Simulation summary

[DFT-LDA] trigonal HgBi2 (space group P-3m1, #164), (10-11) face, d_slab = 9.4 Å: DOS within ~0.2 eV of E_F = 0.355 states/eV per atom
[rVV10] rhombohedral GeTiTe3 (space group R-3, #148): magnetic moment = 0.04 μB/atom